[DFT (r2SCAN)] diffusion of the interstitial B in bulk C11b WSi2 (remark: not checked against measurements): migration barrier = 1.72 eV
[DFT (PBEsol)] Mn replacing Al at the Σ7 (321) symmetric tilt boundary about [-111] in CsCl-type RuAl, one solute atom per 1.00 nm² (remark: not checked against measurements): Rice-Wang change in the work of separation per solute atom (negative if embrittling) (solute at its most stable site on either fracture surface) = 0.43 eV
[DFT (r2SCAN)] N on O's site in amorphous Ga-Zn oxide (Ga:Zn = 1:2), mean over sites (remark: a learned potential made the glass; not checked against measurements, and a related check on crystals missed): reaction energy of filling the O vacancy (negative if favourable) (from ½N2, charge 0 when empty and -1 when filled, Fermi level at the conduction band minimum) = 0.03 eV, reaction energy of filling the O vacancy (negative if favourable) (from ½N2, charge +2 when empty and -1 when filled, Fermi level at the conduction band minimum) = -0.39 eV
[rev-vdW-DF2] outward migration of N at the Si-terminated (021) surface of C49-TiSi2, axes a < c < b, 1.2 N atoms/nm², from its most stable site 2.37 to 4.73 Å deep to that up to 2.37 Å deep (remark: not checked against measurements; the real surface would probably be partly covered by its own adatoms): overall barrier (without zero-point energy) = 1.07 eV, zero-point correction to the barrier = -0.03 eV, rate prefactor (300 °C) = 8.2e+12 s⁻¹
[DFT (r2SCAN)] amorphous indium gallium zinc oxide with an atomic ratio of In:Ga:Zn = 2:3:1, O atom (of those within 4 Å) whose 1s level changes most at an O vacancy (charge +2) (remark: such values missed their lab check; a learned potential made the glass; some sites include a lasting rearrangement of the glass): size of the quadrupole coupling C_Q of ¹⁷O (mean over the 7 sites where it's bonded to 1 In and 2 Ga) = 4.91 MHz, size of the quadrupole coupling C_Q of ¹⁷O (mean over the 4 sites where it's bonded to 1 In, 2 Ga and 1 Zn) = 2.65 MHz
[HISS + one-dimensional multiphonon theory with HSE06 coupling] 4H-SiC (P63mc), Zn on Si's site, on the hexagonal site of Si, net spin 2 μB at charge 0 and 1 μB at charge -1, in a metastable form at charge 0 and -1 (remark: the spin is unsure; from an extrapolated curve; other routes probably dominate; such values missed their lab check badly, and real capture can be far faster): direct multiphonon capture cross-section at 300 K (hole capture at charge -1) = 2.1e-15 cm²
[rev-vdW-DF2] N absorbed interstitially just under the Si-terminated TaSi2(10-12) surface, the most weakly bound atom of an adsorbed layer of 4.9 N atoms/nm² (5 per cell), with the others left on the surface, most stable site up to 2.15 Å deep: largest displacement of a host atom (in the cell, from all its N atoms together) = 1.32 Å, strain energy of the host lattice (in the cell, from all its N atoms together) = 4.06 eV
[ωB97M-V/SMD//B3LYP-D4] NH3-mediated Ge–Si bond hydrolysis in Ge(OH)3–SiH3 (SiGe cluster model) in water, 3 further explicit waters, etchant at 1 mol/L, associative path (remark: this method missed its lab check): electronic energy of the reactant complex relative to the separated reactants = -48.6 kJ/mol, electronic energy of the first transition state relative to the separated reactants (Ge-O forms and H transfer) = -21.4 kJ/mol, electronic energy of the first intermediate relative to the separated reactants (adduct) = -37.9 kJ/mol, electronic energy of the second transition state relative to the separated reactants (Ge-Si breaks) = 59.5 kJ/mol, electronic energy of the second intermediate relative to the separated reactants (with the bond broken and a new group on the center) = 48.0 kJ/mol, electronic energy of the third transition state relative to the separated reactants (H transfer) = 60.5 kJ/mol
[LDA on rescaled PBEsol geometries] W (Im-3m), surface step with line direction [-111] on the (211) plane, unreconstructed, one layer high, from the vicinal (523) surface with terraces 11.2 Å wide (remark: rough, as it depends on the slab's thickness; such dipoles came out smaller than the few measured ones): step dipole moment per period (positive if it lowers the work function) = -0.034 D
[DFT (r2SCAN)] a-Ga-Zn-O (cation ratio Ga:Zn = 1:1), O atom (bonded to 1 Ga and 2 Zn; 2.72 Å from the defect) at interstitial H (charge +1; as a hydroxyl; nearest metals Zn at 2.5 Å, Ga at 2.5 Å, Ga at 2.5 Å, Ga at 2.6 Å and Zn at 2.8 Å) (remark: such values missed their lab check; a learned potential made the glass; includes a lasting rearrangement of the glass): quadrupole coupling C_Q of ¹⁷O = 3.79 MHz, field-gradient asymmetry η = 0.42
[rev-vdW-DF2] atomic Cl adsorbed on Co/Si-terminated CoSi(100) precovered with 1.3 iPr-amd per nm², 1.56 nm² cell, iPr-amd: N,N'-diisopropylacetamidinate (remark: this method missed its lab check on clean surfaces; the clean surface's cell may differ in width): change in adsorption energy from the clean surface (positive if weaker) = -0.10 eV
[B3LYP-D4/C-PCM] 2nd TS of Mo-O scission in MoO3 wet etching (etchant HF, water solvent, cluster model MoO2(OH)-OMoO2OH), no further explicit waters, etchant at 1 mol/L, a path on which the metal first binds the new group; at this point: Mo-O breaks: Mo-O distance (bond to the leaving group) = 3.378 Å, magnitude of the imaginary frequency = 86 cm-1